Calculated properties

With GGA-PBEsol, we obtain for tetragonal SnPb4Te5 (space group #139) a Debye temperature from elastic constants of 190.9 K.
In experiments on Ni (Fm-3m), the Debye temperature is 450 K (low-temperature value). With r²SCAN, we obtain for fcc nickel a Debye temperature from elastic constants of 515.3 K.